1. diamond cubic Si in Fd-3m, Se on Si's site, neutral: r2SCAN (remark: rough, as its electronic state depends on the k-points; sensitive to a small gap between the defect's levels) spring constant for stretching between selenium and the closest silicon atom 2.9 eV/Å², radial force constant k_r between Se and each of the 2nd to 4th closest neighbouring Si atoms 1.6 eV/Å²